DFT results

formula  case  method  ground-state partial charge on O from Bader analysis [e]  QTAIM charge of O in the presence of the core hole, including the hole's charge [e]  change in adsorbate Bader electron population from the ground state to the core-hole state (overestimates electron transfer)
bare RuAl(110) surface  O atom (bonded to C, and to Al and Ru of the surface) of intact adsorbed hexafluoroacetylacetone (enol), surface concentration Γ = 1.00 nm⁻²  r2SCAN on r2SCAN+rVV10 geometries  -1.27  -0.81  0.63